Calculated properties

At the r2SCAN-D4//ωB97X-D3(BJ) (ωB97X-V for some structures) level, the gas-phase oxidative addition MoCp(CO)(NO) + HCl → MoHCpCl(CO)(NO) (remark: the same calculation in ωB97M-V missed its lab check on activation energies) shows an enthalpy barrier at 298 K with respect to the free reactants on the singlet potential energy surface of -70.7 kJ/mol.
At the PW6B95-D3(BJ)//ωB97X-D3(BJ) level, the bimolecular gas-phase exchange SiHCl3 + AlCl3 → SiCl4 + AlHCl2 (remark: not checked against measurements) shows an enthalpy barrier at 298 K with respect to the free reactants on the singlet potential energy surface of 74.0 kJ/mol.
At the r2SCAN-D4//ωB97X-D3(BJ) level, the gas-phase ligand exchange MoO2Cl2 + Al(CH3)3 → MoO2(CH3)Cl + Al(CH3)2Cl (remark: not checked against measurements) shows an enthalpy barrier at 298 K with respect to the free reactants on the singlet potential energy surface of -46.3 kJ/mol.
At the optB88-vdW//PBE0-D3(BJ) level, the gas-phase reaction SiBr3CH3 → SiBr2CH2 + HBr (remark: the same calculation in ωB97M-V missed its lab check on main-group barriers; the saddle lies below the separated products) shows an activation enthalpy at 298 K (one step) of 285.3 kJ/mol.
According to r2SCAN-D4//PBE0-D3(BJ), the gas-phase reaction Sb(NHtBu)3 → Sb(NH2)(NHtBu)2 + Me2C=CH2 (remark: not checked against measurements) has an enthalpy of activation at 298 K (one step) of 258.0 kJ/mol.
At the CCSD(T)//PBE0-D3(BJ) level, the gas-phase reaction BH2F → BF + H2 (remark: the same calculation in ωB97M-V missed its lab check on main-group barriers) shows an activation enthalpy at 298 K (one step) of 393.8 kJ/mol.
According to ωB97M-V//PBE0-D3(BJ), the gas-phase reaction GaH3 + HF → GaH2F + H2 (remark: not checked against measurements; the barrier from the reactants' complex may be much higher) has a single-step enthalpy barrier at 298 K from separated reactants of 17.2 kJ/mol, a Δ‡G (one step, 298 K, 1 bar, from separated reactants) of 54 kJ/mol, a Δ‡G (one step, 500 K, 1 bar, from separated reactants) of 79 kJ/mol and a Δ‡G (one step, 700 K, 1 bar, from separated reactants) of 105 kJ/mol.
According to ωB97M(2)//PBE0-D3(BJ), the gas-phase reaction CH3CH2CH2N(CH3)CH3 → HN(CH3)2 + CH3CHCH2 (remark: the same calculation in ωB97M-V missed its lab check on main-group barriers) has an activation enthalpy at 298 K (one step) of 282.3 kJ/mol.
At the r2SCAN-D4//ωB97X-D3(BJ) level, the gas-phase abstraction Pt(acac)2 + OH → Pt(CH3C(O)CHC(CH2)O)(acac) + H2O (acac: acetylacetonate) (remark: the same calculation in ωB97M-V missed its lab check on activation energies) shows an enthalpy of activation at 298 K (doublet pathway, from separated reactants) of -33.7 kJ/mol.
According to ωB97M(2)//PBE0-D3(BJ), the gas-phase reaction Si(NMe2)3(OiPr) → SiH(NMe2)3 + Me2CO (remark: not checked against measurements) has an enthalpy of activation at 298 K (one step) of 287.6 kJ/mol.
According to r2SCAN-D4//ωB97X-D3(BJ), the formation of PtHCl3(CO)2 from PtCl2(CO)2 and HCl by gas-phase oxidative addition (remark: the same calculation in ωB97M-V missed its lab check on activation energies) has an enthalpy barrier at 298 K with respect to the free reactants on the singlet potential energy surface of 190.8 kJ/mol.
According to PBE0-D3(BJ)//ωB97X-D3(BJ), the gas-phase abstraction Ga(CH3)3 + CH3 → Ga(CH2)(CH3)2 + CH4 (remark: the same calculation in ωB97M-V missed its lab check on activation energies) has an enthalpy of activation at 298 K (doublet pathway, from separated reactants) of 32.6 kJ/mol.